DFT results

HgMg₃S₄ (P4̄3m) by optB88-vdW => B0 57 GPa
Ti5V2 (R-3m) by PET-OMat-S (machine-learned potential) => B0 110 GPa
At₂Hg (I4̄2d) by HISS => B0 6 GPa
Ag₂Al₂Co (Imm2) by PET-OMat-S (machine-learned potential) => B0 98 GPa